Simulation summary

- CF2 adsorbed on fluorinated MgO(111), with 13.1 bridging F per nm², coverage 1.09 per nm², intact: r2SCAN+rVV10 min. nonbonded d(C···F), C in adsorbate, F in surface 2.74 angstrom, largest change in C-F bond length on adsorption 0.001 angstrom